First-principles data

PET-OMat-S+D3(BJ) (machine-learned potential) predicts that a two-dimensional (2D) nanosheet of gamma-GaSe (thickness of 2 layers) has a cleavage energy of 0.3 J/m2.
r2SCAN+rVV10 gives a two-dimensional (2D) nanosheet of trigonal ordered In0.5Ga0.5S in P-3m1 (thickness of 3 layers) a cleavage energy of 0.3 J/m2.
PBE+D3(BJ) predicts that a two-dimensional (2D) nanosheet of monoclinic Sc2BiSbSe4Te2 in Cm (1-layer slab) has a cleavage energy of 0.5 J/m2.
PBE+D3(BJ) gives a sheet of SnPt2Se6 in C2/m (2 layers) a cleavage energy of 0.5 J/m2.
DFT-LDA predicts that a two-dimensional (2D) nanosheet of orthorhombic PbBr2 in Pnma (thickness of 3 layers) has a cleavage energy of 0.1 J/m2.
PBEsol+D3(BJ) predicts that a sheet of CNH6F in R3m (1 layer) has a cleavage energy of 0.4 J/m2.
PBE+D3(BJ) gives a two-dimensional (2D) nanosheet of trigonal Ge2P2Te in P-3m1 (thickness of 3 layers) (remark: doubtful) a cleavage energy of 0.6 J/m2.
PET-MAD-S 1.6+D3(BJ) (machine-learned potential) gives a two-dimensional (2D) nanosheet of monoclinic As4P3Br3 in Cm (thickness of 2 layers) a cleavage energy of 0.3 J/m2.
PBE+D3(BJ) predicts that a two-dimensional (2D) nanosheet of monoclinic Ga3TeSe2 in Cm (1-layer slab) has a cleavage energy of 0.3 J/m2.
PBE+D3(BJ) predicts that a two-dimensional (2D) nanosheet of rhombohedral ordered AlSe0.5S0.5 in R3m (thickness of 3 layers) has a cleavage energy of 0.3 J/m2.
r2SCAN+D3(BJ) predicts that a sheet of Bi3SbTe6 in Pm (1 layer) has a cleavage energy of 0.3 J/m2.
PBE+D3(BJ) predicts that a two-dimensional (2D) nanosheet of monoclinic HfPtS4 in P2/m (thickness of 2 layers) (remark: doubtful: the cells may differ in a second way, such as a distortion that only some of them made, so their differences needn't come from the stated change) has a cleavage energy of 0.3 J/m2.